{"formula": "In-Ga-Zn oxide (amorphous, 4:1:1 metal atomic ratio)", "case": "In atom (bonded to 5 O and 1 H; to 6 O without the defect; 2.25 Å from the defect) at an O vacancy holding one H (charge +1; as H on metal; the missing O was bonded to 3 In and 1 Zn; nearest metals In at 2.0 Å, In at 2.2 Å, Zn at 2.3 Å, In at 2.4 Å and Zn at 3.2 Å)", "xc": "LAK on r²SCAN geometries", "remark": "such values missed their lab check, which had only other elements; a learned potential made the glass; the sign means little, as η is near 1", "C_Q (e²qQ/h) of ¹¹⁵In [MHz]": -248}
{"formula": "amorphous In-Ga-Zn oxide (In:Ga:Zn = 3:1:1)", "case": "In atom (bonded to 6 O at 2.11 to 2.39 Å), defect-free, quenched sample 4", "xc": "DFT-r2SCAN", "remark": "such values missed their lab check, which had only other elements; a learned potential made the glass", "C_Q (e²qQ/h) of ¹¹⁵In [MHz]": 251, "quadrupole asymmetry parameter η": 0.67}
{"formula": "amorphous InGaZnO4", "case": "In atom (neighbours O at 2.00, 2.07, 2.09 and 2.16 Å; nearest metal Zn at 3.13 Å; 2.24 Å from the defect) at an O vacancy (charge +2; the missing O was bonded to 2 In and 1 Zn; nearest metals Zn at 2.1 Å, In at 2.2 Å, In at 2.4 Å, Ga at 3.1 Å and Ga at 3.4 Å)", "xc": "HSE06 on r²SCAN geometries", "remark": "such values missed their lab check, which had only other elements; a learned potential made the glass", "C_Q (e²qQ/h) of ¹¹⁵In [MHz]": -351, "quadrupole asymmetry parameter η": 0.44}
{"formula": "amorphous In-Ga-Zn oxide (In:Ga:Zn = 1:1:2)", "case": "In atom (bonded to 5 O and 1 H; to 5 O without the defect; 1.87 Å from the defect) at interstitial H (charge -1; as H on metal; nearest metals In at 1.8 Å, In at 1.9 Å, Zn at 2.2 Å, Zn at 2.9 Å and Zn at 3.2 Å)", "xc": "HSE06 on r²SCAN geometries", "remark": "such values missed their lab check, which had only other elements; a learned potential made the glass; usually not the lowest form at this charge; includes a lasting rearrangement of the glass", "C_Q (e²qQ/h) of ¹¹⁵In [MHz]": -129}